With r2SCAN, we obtain for CsSc$_{2}$F$_{7}$ (space group Cmmm, no. 65) an electron effective mass m* of 2.53 m_e.
With r2SCAN+D3(BJ), we obtain for LuTaO$_{4}$ (lutetium orthotantalate) (space group I4$_{1}$/a, no. 88) (remark: doubtful) an electron effective mass m* of 2.03 m_e.
Calculations on ThOsH$_{6}$ (space group R-3m, no. 166) with PBEsol+SOC yield an electron effective mass m* of 0.69 m_e.
Calculations on ZnSn$_{3}$O$_{4}$ (space group Pmm2, no. 25) with LDA yield an electron effective mass m* of 0.45 m_e.
With r2SCAN, we obtain for Cd4MgSe2Te3 (space group R3m) an electron effective mass m* of 0.11 m_e.
Calculations on HgInBr (space group F-43m) with PBEsol (remark: doubtful: the gap is so narrow that the bands may be inverted) yield an electron effective mass m* of 0.34 m_e.
With PBEsol, we obtain for AgBSe$_{2}$ (space group I-42d, no. 122) an electron effective mass m* of 0.37 m_e.
With PBEsol+D3, we obtain for CsLiTe (space group P-6m2, no. 187) an electron effective mass m* of 0.27 m_e.
Calculations on SrCdSbH (space group P3m1) with HLE17 yield an electron effective mass m* of 0.19 m_e.
With PBEsol, we obtain for LaMnBiO$_{6}$ (space group P312, no. 149) (remark: not the ground state) an electron effective mass m* of 0.57 m_e.
With AK13, we obtain for Sc2B2O4SeS (space group Cm) an electron effective mass m* of 3.19 m_e.
With PBEsol, we obtain for In$_{2}$AlAs$_{3}$ (space group C222$_{1}$, no. 20) an electron effective mass m* of 0.03 m_e.
Calculations on Al$_{4}$P$_{2}$AsSb (space group Amm2, no. 38) with PBEsol yield an electron effective mass m* of 0.28 m_e.
Calculations on Cd2Zn2Se3Te (space group Pm) with PBEsol yield an electron effective mass m* of 0.07 m_e.
With PBEsol, we obtain for CsCaCO$_{3}$F (space group P-6m2, no. 187) an electron effective mass m* of 0.51 m_e.
With r2SCAN, we obtain for Ca$_{2}$Zn$_{2}$OSe$_{2}$F$_{2}$ (space group I4/mmm, no. 139) (remark: doubtful) an electron effective mass m* of 0.37 m_e.
With MS1, we obtain for GaAlSb$_{2}$ (space group Pmc2$_{1}$, no. 26) (remark: doubtful) an electron effective mass m* of 0.10 m_e.
Calculations on ScPtP (space group F-43m) with HSE06 yield an electron effective mass m* of 0.10 m_e.
With rMS-RPBEl, we obtain for Cs$_{2}$MnF$_{2}$Cl$_{4}$ (space group I4/mmm, no. 139) an electron effective mass m* of 2.46 m_e.
With MS-B86bl, we obtain for CsLaSeTe (space group R3m, no. 160) an electron effective mass m* of 0.64 m_e.
With TM, we obtain for Sn3Zn2SeSTe3 (space group Cm) an electron effective mass m* of 0.43 m_e.
Calculations on Sn3S4Se2 (space group C2/m) with HSE06+D3(BJ) (remark: doubtful) yield an electron effective mass m* of 0.35 m_e.
With r2SCAN+D4, we obtain for MgCd3S2Se2 (space group Fmm2) an electron effective mass m* of 0.17 m_e.
Calculations on In$_{4}$TeSe$_{2}$S (space group Pm, no. 6) with LDA yield an electron effective mass m* of 0.08 m_e.